Compound; Space group; Case; Functional; Result
Ca8Cr7VO32; I222; -; r2SCAN+U; "shear modulus μ 29 GPa; Young's modulus E 78 GPa"
BaMgSi; P4/nmm; (001) slab; r2SCAN; specific surface energy 0.3 J/m²